Simulation summary

SrGeSe3 (space group R32, No. 155)
functional: GGA-PBE
cell volume per atom: 29 Å³ per atom

Co-Pt-Al compound CoPtAl2 (space group Imm2, No. 44)
functional: GGA-PBE
cell volume per atom: 13 Å³ per atom